Computed values

Compound & System & Method & Remark & Thermochemical reaction threshold ΔE(0 K) [eV] \\
\hline
gas-phase dissociative ionization e⁻ + CoCp(N2) → CoCp + N2⁺ + 2 e⁻ & - & B2GP-PLYP-D3(BJ)//ωB97X-D3(BJ) & not checked against measurements & 16.76 \\
gas-phase dissociative ionization e⁻ + AsCl2(NHtBu) → AsCl(NHtBu)⁺ + Cl + 2 e⁻ & - & ωB97M-V//ωB97X-D3(BJ) & not checked against measurements & 10.09 \\
dissociative electron attachment to gas-phase IrHF$_3$ yielding IrHF$_2$⁻ + F & - & B2GP-PLYP-D3(BJ)//ωB97X-D3(BJ) & not checked against measurements & 0.34 \\
reaction CoI(CO)$_2$(g) + e⁻ → Co(CO)$_2$⁺(g) + I(g) + 2e⁻ & - & PBE0-D3(BJ)//ωB97X-D3(BJ) & not checked against measurements & 9.67 \\
gas-phase dissociative electron attachment e⁻ + Mo(tBu)F5 → MoF5 + tBu⁻ & - & r2SCAN-D4//ωB97X-D3(BJ) & not checked against measurements & 1.33 \\
gas-phase dissociative ionization e⁻ + Sb(NMe2)3 → Sb(NMe2)2⁺ + NMe2 + 2 e⁻ & - & PBE0-D3(BJ)//ωB97X-D3(BJ) & not checked against measurements & 8.21 \\
the gas-phase dissociative ionization e⁻ + SO2F → SOF⁺ + O + 2 e⁻ & - & ωB97M-V//ωB97X-D3(BJ) & not checked against measurements & 13.33 \\
electron ionization of gaseous ZrCl(NH$_2$)$_2$ with neutral loss of ZrCl(NH$_2$) to leave NH$_2$⁺ and 2 free electrons & - & r2SCAN-D4//ωB97X-D3(BJ) & not checked against measurements; a ground state's spin is unsure & 15.49 \\
gas-phase ion-pair formation e⁻ + PhCN → Ph⁺ + CN⁻ + e⁻ & parent molecule: benzonitrile & CCSD(T)//ωB97X-D3(BJ) & not checked against measurements & 10.11 \\
gas-phase dissociative electron attachment e⁻ + ZnMe(CH2tBu) → Zn(CH2tBu)⁻ + CH3 & - & PBE0-D3(BJ)//ωB97X-D3(BJ) & not checked against measurements & 2.22 \\
the gas-phase dissociative electron attachment e⁻ + Se(iPr) → Se⁻ + iPr & - & PBE0-D3(BJ)//ωB97X-D3(BJ) & not checked against measurements & 0.54 \\
gas-phase dissociative ionization e⁻ + Sn(OMe)2 → Sn(OMe) + OCH3⁺ (rearranged) + 2 e⁻ & - & CCSD(T)//ωB97X-D3(BJ) & not checked against measurements & 10.76 \\
gas-phase formation of the bare Mg⁺ ion via e⁻ + Mg(O$_2$CH) → Mg⁺ + O$_2$CH + 2e⁻ & - & CCSD(T)//ωB97X-D3(BJ) & not checked against measurements & 11.46 \\
the gas-phase dissociative ionization e⁻ + Nb(O)H → NbO + H⁺ + 2 e⁻ & - & ωB97M-V//ωB97X-D3(BJ) & not checked against measurements & 16.23 \\
gas-phase Ru(C$_4$H$_6$)(CO)⁺ production via e⁻ + Ru(C$_4$H$_6$)(CO)$_2$ → Ru(C$_4$H$_6$)(CO)⁺ + CO + 2e⁻ & ligand: butadiene & ωB97M-V//ωB97X-D3(BJ) & not checked against measurements; far from the other functionals & 8.65 \\
loss of F⁻ from SiF$_3$Br on gas-phase electron attachment to leave neutral SiF$_2$Br & - & PBE0-D3(BJ)//ωB97X-D3(BJ) & not checked against measurements & 3.32 \\
gas-phase dissociative electron attachment e⁻ + SiMeCl2 → SiCl2 + CH3⁻ & - & CCSD(T)//ωB97X-D3(BJ) & not checked against measurements & 1.94 \\
gas-phase EI fragmentation Au(OH) + e⁻ → [OH]⁺ + Au + 2e⁻ & - & PBE0-D3(BJ)//ωB97X-D3(BJ) & not checked against measurements & 15.20 \\
gas-phase dissociative ionization e⁻ + HfH(NMe2)3 → HfH(NMe2)2⁺ + NMe2 + 2 e⁻ & - & r2SCAN-D4//ωB97X-D3(BJ) & not checked against measurements & 9.82 \\
gas-phase AlF⁺ production via e⁻ + AlF(NH$_2$) → AlF⁺ + NH$_2$ + 2e⁻ & - & PBE0-D3(BJ)//ωB97X-D3(BJ) & not checked against measurements & 11.98 \\
gas-phase dissociative electron attachment e⁻ + Ru(MeCp)H → RuH⁻ + MeCp & - & r2SCAN-D4//ωB97X-D3(BJ) & not checked against measurements & 2.94 \\
the gas-phase dissociative ionization e⁻ + IrCp(thf) → Ir(thf) + Cp⁺ + 2 e⁻ & thf: tetrahydrofuran & B2GP-PLYP-D3(BJ)//ωB97X-D3(BJ) & not checked against measurements; includes a large, rough spin-orbit shift; a ground state's spin is unsure & 11.91 \\
gas-phase ion-pair formation e⁻ + GaMe(O2CH) → Ga(O2CH)⁺ + CH3⁻ + e⁻ & - & PBE0-D3(BJ)//ωB97X-D3(BJ) & not checked against measurements & 10.39 \\
the gas-phase dissociative ionization e⁻ + GeMe(NH2) → Ge(NH2)⁺ + CH3 + 2 e⁻ & - & PBE0-D3(BJ)//ωB97X-D3(BJ) & not checked against measurements & 9.57 \\